Simulation summary

With r²SCAN, we obtain for SrScFeO4 (space group P212121) a largest on-site spin moment of 3.980 μ_B.
Calculations on tetragonal Sr₂TiRuO₆ (space group P4/mmm, no. 123) (10 GPa) with GGA-PBE yield a largest on-site spin moment of 0.441 μ_B.